Calculated properties

Crystal	Space group	System	Theory	Average volume per atom [Å^3/atom]
PtAgMo	I4mm	-	PET-OMAD-S (machine-learned potential)	15.5
GaIn$_2$Au	R3m	-	MS-PBEl	23.3
Sn$_2$Pb$_3$S$_2$Se$_3$	R3m	-1.5% biaxial strain parallel to (11-20)	GGA-PBEsol	26.0
GaHg$_2$AgTe$_4$	I-42m	-	MACE-MPA-0 (machine-learned potential)	34.6